cubic ordered Ta0.5Nb0.5Al [Fm-3m, No. 225] | PBEsol | density of states within about 0.2 eV of the Fermi energy 1.027 states/eV per atom | average v_F 4.081 10⁵ m/s | direction-averaged ω_p 5.941 eV | ρ × λ (directional average) 7.011 10⁻¹⁶ Ω m²
ZnSe, +2% equibiaxial strain in (001) | PBEsol | bulk modulus K 61 GPa; vs experiment: unstrained ZnSe (zincblende, F-43m): bulk modulus = 62 GPa (ultrasonic)